formula; space group; theory; result
Tl8TeI3Cl3; R-3m; r2SCAN+rVV10; "avg. Bader vol. (Tl) 35.0 Å3; avg. Bader vol. (Te) 45.9 Å3; avg. Bader vol. (I) 48.2 Å3; avg. Bader vol. (Cl) 31.1 Å3"
Ti2Co2RhIrSi2; P-4m2; DFT (r2SCAN); "avg. Bader vol. (Ti) 8.7 Å3; avg. Bader vol. (Co) 11.7 Å3; avg. Bader vol. (Rh) 17.5 Å3; avg. Bader vol. (Ir) 20.0 Å3; avg. Bader vol. (Si) 12.6 Å3"